Calculated properties

In2VO5 (Cmcm), (010) surface, 10.7 Å film
functional: PBEsol
calculated band gap: 0.00 eV

Ti4MoCo3 (P4/mmm), Sc substituting for Ti (next to 4 Co, 4 Mo and 6 Ti), 1 in 16
functional: HSE06
substitution energy: 0.68 eV